DFT results

| Crystal | Symmetry | Functional | Size of the spin moment per iron atom with spin-orbit interaction included [μB] |
|---|---|---|---|
| Ca3Fe2Re2O12 | No. 1 | r2SCAN+U | 3.52 |